{"formula": "(010) Sc4AsTe4 surface", "sg": "C2/m", "case": "d_slab = 4.0 Å", "xc": "DFT-PBEsol", "work function [eV]": 4.22}
{"formula": "(110) Mg3Sc4Cu surface", "sg": "P4/mmm", "case": "d_slab = 11.5 Å", "xc": "mTASK", "work function [eV]": 3.07}